Relaxed structures from a DFT study of S on Te's site at the Te core of the 30° Shockley partial in CdTe (F-43m)

They can include metastable forms and reference structures, such as a clean host or a free molecule. Learned potentials proposed many of the starting structures, and made any amorphous part.

The defect in the dipole's cell (Cd288STe287, charge +2), relaxed in r2SCAN:
576
Lattice="24.8616 -22.7179 1.0841 23.4425 22.7179 -1.3517 0 0 18.5481" pbc="T T T"
Cd 33.169 11.864 -0.665
Te 30.511 10.885 -0.551
Cd 17.092 11.76 -0.556
Te 17.124 14.616 -0.552
Te 27.877 7.082 -0.458
Cd 22.464 7.976 -0.453
Cd 30.534 8.057 -0.532
Te 22.463 10.821 -0.491
Cd 25.139 11.785 -0.49
Te 25.168 14.626 -0.463
Cd 19.817 15.55 -0.472
Cd 27.842 15.597 -0.506
Cd 27.954 4.252 -0.364
Te 19.881 18.4 -0.389
Te 27.896 18.434 -0.417
Cd 22.575 19.364 -0.371
Cd 25.546 0.462 -0.153
Te 30.875 -0.513 -0.134
Cd 33.487 0.512 -0.134
Te 20.397 -4.302 0.134
Cd 31.109 -3.353 0.105
Cd 23.057 -3.335 0.068
Cd 17.592 0.471 0.129
Te 36.623 -4.211 0.201
Te 17.78 -8.073 0.338
Cd 36.601 -7.096 0.318
Cd 12.388 -7.088 0.601
Cd 15.08 -3.505 0.556
Cd 39.333 -3.387 0.607
Te 9.723 -8.028 0.743
Te 12.372 -4.25 0.709
Cd 7.117 -3.295 0.857
Te 7.295 -0.459 0.929
Te 39.598 -0.508 0.915
Te 47.598 -0.509 0.85
Cd 12.345 0.456 0.864
Cd 44.948 0.459 0.918
Cd 4.628 0.494 1.041
Te 15.01 -0.669 1.305
Te 4.868 3.32 1.311
Cd 7.577 4.235 1.314
Cd 39.948 4.373 1.325
Te 12.957 3.214 1.413
Te 7.644 7.084 1.419
Te 39.92 7.178 1.412
Cd 10.332 8.017 1.541
Cd 37.236 0.755 1.564
Te 37.246 3.511 1.635
Cd 34.526 8.117 1.628
Te 34.515 10.932 1.646
Cd 13.065 11.787 1.633
Te 15.717 6.958 1.718
Cd 15.696 4.089 1.754
Te 31.888 7.109 1.784
Cd 18.401 7.934 1.816
Te 18.425 10.792 1.767
Te 26.489 10.851 1.828
Cd 21.107 11.75 1.825
Cd 29.158 11.811 1.775
Te 21.147 14.6 1.845
Te 29.16 14.643 1.811
Te 21.26 3.281 1.921
Cd 31.93 4.287 1.866
Te 23.843 7.068 1.871
Cd 26.517 8.018 1.859
Cd 23.828 15.565 1.858
Te 23.892 18.409 1.942
Cd 26.57 19.394 1.909
Te 29.302 3.286 1.962
Cd 23.934 4.237 1.961
Te 26.873 -0.498 2.191
Te 34.87 -0.505 2.197
Cd 21.677 0.486 2.192
Cd 29.524 0.461 2.171
Te 19.059 -0.57 2.29
Cd 24.397 -18.455 2.441
Te 24.398 -4.272 2.397
Te 32.497 -4.268 2.441
Cd 27.069 -3.332 2.377
Te 21.713 -19.43 2.517
Te 24.466 -15.619 2.531
Cd 27.15 -14.666 2.494
Te 27.175 -11.824 2.526
Cd 29.861 -10.892 2.534
Te 29.853 -8.044 2.496
Cd 24.468 -7.11 2.495
Cd 32.539 -7.129 2.546
Cd 19.12 -3.407 2.488
Cd 35.189 -3.374 2.484
Cd 19.171 -14.633 2.627
Te 35.233 -11.847 2.611
Cd 21.824 -10.884 2.58
Te 21.793 -8.052 2.566
Te 19.141 -11.812 2.677
Te 37.945 -8.06 2.651
Cd 16.459 -7.325 2.721
Te 16.524 -4.503 2.721
Cd 40.642 -7.162 2.848
Cd 13.751 -10.871 2.852
Te 13.733 -8.048 2.904
Te 40.699 -4.296 2.925
Cd 43.413 -3.374 3.016
Cd 8.382 -7.112 3.079
Cd 11.066 -3.357 3.082
Te 8.398 -4.286 3.168
Te 11.055 -0.513 3.167
Te 43.597 -0.524 3.227
Cd 40.986 0.51 3.243
Cd 8.433 0.515 3.335
Te 3.297 -0.482 3.364
Cd 0.637 0.467 3.439
Te 41.178 3.316 3.629
Te 8.894 3.311 3.657
Cd 38.578 8.112 3.745
Cd 11.635 4.172 3.761
Te 11.681 7.025 3.849
Te 35.892 7.208 3.938
Cd 35.851 4.411 3.969
Cd 14.379 7.937 4.028
Te 14.4 10.803 3.96
Cd 33.169 11.856 3.979
Te 15.032 -0.666 4.116
Te 17.19 3.214 4.091
Te 19.794 7.039 4.142
Cd 30.534 8.05 4.108
Te 22.462 10.828 4.148
Te 30.511 10.878 4.088
Cd 17.084 11.748 4.079
Cd 25.139 11.784 4.15
Te 17.121 14.607 4.083
Cd 27.828 15.589 4.138
Te 33.28 3.316 4.193
Cd 19.869 4.201 4.224
Te 27.876 7.08 4.178
Cd 22.476 7.988 4.187
Te 25.156 14.623 4.176
Cd 19.812 15.544 4.163
Te 19.879 18.396 4.248
Te 27.871 18.424 4.221
Te 25.297 3.289 4.292
Cd 27.953 4.251 4.273
Cd 22.571 19.364 4.268
Te 30.874 -0.511 4.508
Cd 17.669 0.441 4.523
Cd 25.561 0.468 4.517
Cd 33.487 0.511 4.504
Te 22.91 -0.497 4.55
Cd 28.398 -18.449 4.723
Te 28.427 -4.27 4.709
Cd 23.077 -3.329 4.724
Cd 31.106 -3.349 4.745
Te 25.71 -19.416 4.753
Cd 20.424 -18.445 4.843
Te 28.482 -15.609 4.809
Cd 31.178 -14.683 4.828
Cd 25.831 -10.885 4.845
Te 25.809 -8.044 4.82
Cd 28.489 -7.114 4.808
Te 20.422 -4.297 4.832
Te 36.622 -4.215 4.839
Te 20.463 -15.616 4.941
Cd 23.146 -14.663 4.857
Te 23.15 -11.828 4.899
Te 31.21 -11.832 4.853
Cd 33.903 -10.911 4.937
Te 33.913 -8.047 4.875
Cd 20.456 -7.129 4.897
Cd 15.101 -3.48 4.927
Cd 17.812 -10.929 5.032
Cd 36.598 -7.1 4.955
Te 17.8 -8.109 5.065
Te 15.109 -11.789 5.161
Cd 39.333 -3.388 5.246
Cd 12.413 -7.113 5.256
Te 12.423 -4.288 5.349
Te 9.734 -8.04 5.379
Cd 7.098 -3.322 5.507
Te 47.601 -0.509 5.487
Cd 12.337 0.439 5.502
Te 7.194 -0.488 5.648
Te 39.599 -0.51 5.556
Cd 44.951 0.459 5.554
Cd 4.56 0.499 5.726
Te 13.058 3.164 6.04
Te 4.864 3.323 5.955
Cd 7.575 4.255 5.995
Cd 39.946 4.376 5.965
Te 7.651 7.097 6.069
Te 39.917 7.181 6.053
Cd 37.237 0.753 6.208
Cd 10.372 7.946 6.205
Te 37.246 3.51 6.276
Te 15.733 6.949 6.35
Cd 34.53 8.124 6.267
Te 34.527 10.938 6.286
Cd 13.061 11.781 6.266
Cd 15.792 4.072 6.408
Te 31.892 7.112 6.423
Te 18.426 10.798 6.404
Cd 29.162 11.817 6.411
Te 29.172 14.648 6.444
Cd 31.931 4.29 6.505
Te 23.849 7.064 6.508
Cd 18.405 7.942 6.453
Cd 26.52 8.018 6.496
Te 26.494 10.852 6.465
Cd 21.108 11.754 6.465
Te 21.143 14.603 6.484
Cd 23.824 15.565 6.499
Te 21.255 3.285 6.562
Te 29.303 3.289 6.601
Cd 23.929 4.229 6.599
Te 23.887 18.408 6.582
Cd 26.566 19.385 6.554
Te 26.885 -0.498 6.849
Te 34.869 -0.504 6.837
Cd 21.501 0.464 6.82
Cd 29.533 0.467 6.818
Te 18.848 -0.497 6.906
Cd 27.071 -3.333 7.026
Cd 24.392 -18.454 7.076
Cd 27.148 -14.664 7.13
Te 29.85 -8.041 7.131
Cd 24.466 -7.106 7.141
Te 24.401 -4.269 7.058
Te 32.495 -4.265 7.078
Cd 35.188 -3.374 7.122
Cd 19.02 -3.33 7.104
Te 21.71 -19.429 7.155
Te 24.465 -15.618 7.169
Te 27.172 -11.822 7.163
Cd 21.826 -10.877 7.227
Cd 29.857 -10.891 7.164
Te 21.793 -8.046 7.224
Cd 32.536 -7.126 7.18
Cd 19.173 -14.647 7.28
Te 35.246 -11.9 7.251
Te 19.152 -11.827 7.348
Te 37.945 -8.066 7.286
Cd 16.417 -7.101 7.342
Te 16.372 -4.28 7.313
Cd 13.765 -10.853 7.496
Cd 40.643 -7.165 7.484
Te 13.747 -8.032 7.568
Te 40.702 -4.298 7.562
Cd 8.397 -7.098 7.709
Cd 43.416 -3.374 7.655
Cd 11.077 -3.222 7.663
Te 8.436 -4.276 7.794
Te 11.306 -0.464 7.915
Te 43.607 -0.525 7.868
Cd 8.68 0.424 7.901
Cd 40.995 0.51 7.881
Te 3.262 -0.491 8.042
Cd 0.61 0.469 8.093
Te 8.937 3.27 8.283
Te 41.182 3.316 8.266
Cd 11.71 3.993 8.43
Cd 38.579 8.127 8.385
Te 11.717 6.909 8.498
Cd 35.851 4.419 8.607
Te 35.894 7.217 8.578
Te 14.4 10.802 8.591
Cd 33.17 11.86 8.613
Cd 14.374 7.933 8.65
Cd 30.534 8.052 8.745
Te 30.512 10.879 8.724
Cd 17.083 11.751 8.715
Te 17.122 14.61 8.721
Te 17.203 3.224 8.77
Te 33.28 3.32 8.833
Te 19.808 7.052 8.776
Te 27.877 7.079 8.817
Cd 22.487 7.997 8.821
Te 22.473 10.838 8.783
Cd 25.15 11.794 8.785
Te 25.17 14.633 8.811
Cd 19.813 15.548 8.804
Cd 27.844 15.601 8.769
Te 25.291 3.289 8.932
Cd 19.861 4.21 8.864
Cd 27.948 4.248 8.912
Te 19.883 18.399 8.888
Te 27.901 18.437 8.855
Cd 22.578 19.363 8.913
Te 14.862 -0.557 8.993
Cd 25.507 0.462 9.141
Cd 33.487 0.515 9.146
Te 22.847 -0.486 9.156
Te 30.874 -0.508 9.154
Cd 17.442 0.386 9.259
Te 25.703 -19.416 9.389
Cd 28.39 -18.448 9.358
Te 28.481 -15.608 9.444
Cd 28.491 -7.116 9.448
Te 20.356 -4.255 9.443
Te 28.428 -4.271 9.356
Cd 23.023 -3.317 9.355
Cd 31.106 -3.347 9.384
Cd 20.428 -18.446 9.487
Cd 23.15 -14.662 9.497
Cd 31.169 -14.664 9.463
Te 23.154 -11.827 9.543
Te 31.21 -11.817 9.485
Cd 25.834 -10.884 9.486
Cd 33.908 -10.909 9.549
Te 25.811 -8.043 9.463
Te 33.917 -8.046 9.502
Cd 20.429 -7.087 9.531
Te 36.624 -4.217 9.474
Te 20.468 -15.617 9.593
Cd 36.602 -7.102 9.589
Cd 17.794 -10.857 9.655
Te 17.759 -8.032 9.664
Cd 15.036 -3.243 9.666
Te 15.109 -11.773 9.809
Cd 12.399 -7.063 9.897
Cd 39.334 -3.39 9.881
Te 9.734 -8.038 10.015
Te 12.384 -4.254 9.977
Cd 7.132 -3.298 10.126
Te 7.274 -0.462 10.231
Te 39.598 -0.51 10.188
Te 47.609 -0.511 10.152
Cd 44.957 0.452 10.202
Cd 4.625 0.492 10.345
Te 4.876 3.324 10.58
Cd 7.582 4.264 10.573
Cd 39.951 4.382 10.6
Te 7.654 7.107 10.689
Te 39.922 7.187 10.688
Cd 37.24 0.761 10.84
Te 13.116 3.17 10.828
Cd 10.372 7.968 10.769
Te 37.25 3.517 10.911
Cd 34.528 8.132 10.906
Te 34.523 10.947 10.928
Cd 13.067 11.78 10.9
Cd 15.765 4.186 11.018
Te 15.76 7.038 10.991
Te 18.443 10.832 11.042
Cd 29.168 11.824 11.047
Cd 31.926 4.292 11.143
Te 23.853 7.073 11.147
Te 31.891 7.115 11.063
Cd 18.443 7.981 11.084
Cd 26.523 8.024 11.134
Te 26.5 10.859 11.103
Cd 21.127 11.775 11.1
Te 21.161 14.622 11.121
Te 29.177 14.656 11.082
Cd 23.845 15.579 11.136
Te 21.257 3.295 11.204
Te 29.297 3.29 11.24
Cd 23.928 4.237 11.239
Te 23.917 18.421 11.221
Cd 26.6 19.401 11.189
Cd 13.607 0.328 11.306
Te 26.848 -0.494 11.478
Te 34.877 -0.503 11.472
Cd 21.513 0.473 11.469
Cd 29.502 0.464 11.451
Te 18.864 -0.485 11.569
Cd 24.399 -18.459 11.718
Te 24.373 -4.258 11.682
Te 32.502 -4.266 11.711
Cd 27.048 -3.328 11.657
Te 21.717 -19.436 11.793
Te 24.472 -15.623 11.805
Cd 27.155 -14.668 11.77
Te 27.18 -11.827 11.799
Cd 29.864 -10.894 11.805
Te 21.776 -8.026 11.848
Te 29.858 -8.045 11.767
Cd 24.454 -7.096 11.774
Cd 32.542 -7.126 11.809
Cd 35.193 -3.373 11.756
Cd 19.009 -3.309 11.762
Cd 19.167 -14.606 11.911
Te 35.247 -11.883 11.868
Cd 21.818 -10.859 11.858
Te 37.947 -8.066 11.922
Te 19.134 -11.782 11.973
Cd 16.409 -7.099 11.988
Te 16.363 -4.277 11.951
Cd 13.754 -10.828 12.136
Cd 40.644 -7.164 12.122
Te 13.731 -8.006 12.211
Te 40.7 -4.297 12.199
Cd 8.399 -7.086 12.336
Cd 43.414 -3.376 12.292
Cd 11.103 -3.282 12.331
Te 8.436 -4.261 12.434
Te 43.595 -0.527 12.505
Cd 8.556 0.548 12.542
Cd 40.986 0.511 12.514
Te 11.179 -0.464 12.629
Te 3.343 -0.477 12.692
Cd 0.675 0.463 12.736
Te 8.931 3.349 12.904
Te 41.181 3.316 12.9
Cd 11.683 4.194 13.041
Cd 38.584 8.129 13.018
Te 11.696 7.049 13.125
Cd 35.852 4.422 13.242
Te 35.898 7.22 13.213
Te 14.407 10.825 13.237
Cd 14.391 7.96 13.301
Cd 33.171 11.879 13.254
Te 17.203 3.287 13.387
Te 19.813 7.07 13.419
Cd 30.532 8.06 13.383
Te 22.48 10.847 13.422
Te 30.515 10.89 13.364
Cd 17.093 11.761 13.358
Cd 25.158 11.802 13.424
Te 17.127 14.619 13.36
Cd 19.819 15.551 13.44
Cd 27.858 15.611 13.41
Te 33.282 3.322 13.466
Cd 19.881 4.233 13.505
Te 27.876 7.083 13.456
Cd 22.495 8.007 13.462
Te 25.183 14.641 13.451
Te 19.887 18.402 13.524
Te 27.926 18.449 13.498
Cd 22.581 19.365 13.542
Te 25.286 3.289 13.573
Cd 27.944 4.251 13.552
Te 22.824 -0.484 13.821
Te 30.876 -0.511 13.774
Cd 25.49 0.461 13.787
Cd 33.487 0.516 13.774
Te 14.884 -0.464 13.863
Cd 17.519 0.497 13.871
Te 25.721 -19.418 14.027
Cd 28.41 -18.455 13.99
Te 28.428 -4.272 13.976
Cd 23.019 -3.314 13.995
Cd 31.106 -3.35 14.014
Cd 20.427 -18.446 14.115
Te 28.49 -15.614 14.082
Cd 23.151 -14.663 14.126
Cd 31.184 -14.682 14.102
Te 31.214 -11.831 14.124
Cd 25.837 -10.885 14.115
Te 25.814 -8.045 14.084
Te 33.916 -8.04 14.135
Cd 28.493 -7.115 14.078
Te 20.348 -4.252 14.091
Te 36.625 -4.215 14.111
Te 20.47 -15.617 14.208
Te 23.158 -11.828 14.161
Cd 33.904 -10.903 14.171
Cd 20.426 -7.087 14.168
Cd 36.602 -7.099 14.224
Cd 15.003 -3.252 14.229
Cd 17.79 -10.827 14.299
Te 17.745 -7.997 14.325
Te 15.114 -11.77 14.435
Cd 12.396 -7.052 14.549
Cd 39.334 -3.387 14.518
Te 9.732 -8.013 14.655
Te 12.378 -4.219 14.674
Cd 7.154 -3.281 14.768
Te 39.595 -0.508 14.825
Te 47.603 -0.508 14.763
Cd 44.953 0.46 14.827
Te 7.378 -0.447 14.942
Cd 4.7 0.484 15.025
Cd 12.421 0.387 15.086
Te 4.883 3.321 15.225
Cd 7.589 4.239 15.24
Cd 39.948 4.376 15.235
Te 7.65 7.089 15.344
Te 39.921 7.18 15.32
Te 12.961 3.202 15.413
Cd 10.336 8.029 15.414
Cd 37.233 0.756 15.475
Te 37.247 3.512 15.546
Cd 34.531 8.135 15.539
Cd 13.067 11.797 15.54
Cd 15.691 4.076 15.635
Te 15.723 6.955 15.635
Te 34.531 10.952 15.559
Te 31.894 7.118 15.696
Cd 18.402 7.939 15.724
Te 18.428 10.797 15.681
Te 26.507 10.866 15.741
Cd 21.11 11.754 15.737
Cd 29.174 11.847 15.685
Te 29.206 14.685 15.721
Te 21.242 3.278 15.847
Cd 31.931 4.295 15.777
Te 23.849 7.064 15.787
Cd 26.519 8.028 15.773
Te 21.151 14.604 15.758
Cd 23.832 15.567 15.77
Cd 26.581 19.384 15.818
Te 29.304 3.29 15.873
Cd 23.92 4.227 15.882
Te 23.901 18.41 15.854
Te 26.881 -0.502 16.091
Te 34.868 -0.505 16.105
Cd 21.443 0.453 16.126
Cd 29.529 0.466 16.078
Cd 24.401 -18.457 16.348
Te 24.396 -4.273 16.299
Te 32.498 -4.267 16.346
Cd 27.067 -3.336 16.286
Te 18.763 -0.489 16.257
Te 21.716 -19.429 16.425
Te 24.47 -15.621 16.438
Cd 27.154 -14.667 16.4
Te 27.178 -11.825 16.433
Cd 29.863 -10.892 16.437
Te 29.855 -8.044 16.402
Cd 24.469 -7.109 16.402
Cd 32.54 -7.128 16.445
Cd 35.19 -3.374 16.393
Cd 19.004 -3.322 16.409
Cd 19.173 -14.638 16.534
Te 35.236 -11.836 16.51
Cd 21.832 -10.88 16.486
Te 21.795 -8.049 16.463
Te 19.152 -11.817 16.577
Te 37.948 -8.051 16.562
Cd 16.396 -7.01 16.64
Te 16.304 -4.164 16.63
Cd 13.77 -10.843 16.767
Te 13.75 -8.016 16.835
Cd 40.646 -7.157 16.759
Te 40.702 -4.292 16.836
Cd 43.417 -3.371 16.926
Cd 8.43 -7.029 16.981
Cd 11.135 -3.08 16.993
Te 8.498 -4.187 17.084
Te 43.6 -0.522 17.136
Cd 40.988 0.51 17.15
S 11.298 -0.479 17.237
Cd 8.848 0.422 17.241
Te 3.288 -0.491 17.287
Cd 0.631 0.473 17.354
Te 41.181 3.316 17.537
Te 8.95 3.268 17.554
Cd 11.62 4.284 17.668
Cd 38.581 8.111 17.653
Te 11.678 7.108 17.757
Te 35.893 7.213 17.847
Cd 35.851 4.414 17.877
Cd 14.393 7.963 17.932
Te 14.406 10.825 17.871
Te 17.128 3.189 18.033
Te 33.28 3.317 18.102
Cd 19.828 4.175 18.137
Te 19.78 7.018 18.055
Te 25.298 3.286 18.206
Te 22.893 -0.505 18.397
Cd 28.401 -18.449 18.626
Te 28.43 -4.273 18.616
Te 25.712 -19.413 18.663
Te 28.481 -15.609 18.719
Cd 31.171 -14.668 18.738
Te 25.814 -8.047 18.724
Cd 28.494 -7.118 18.717
Cd 20.428 -18.447 18.753
Te 20.468 -15.617 18.848
Cd 23.151 -14.666 18.764
Te 23.156 -11.831 18.804
Te 31.208 -11.821 18.763
Cd 25.837 -10.888 18.754
Cd 33.897 -10.892 18.828
Te 33.912 -8.031 18.78
Cd 20.454 -7.136 18.791
Cd 17.804 -10.899 18.897
Te 15.114 -11.789 19.071
